formula; symmetry; functional; total magnetic moment per atom [μB/atom]
Cd2SeI2; I-4m2; r²SCAN+D4; 0.0
Ca3 O2; Pmmn, #59; r2SCAN meta-GGA; 0.0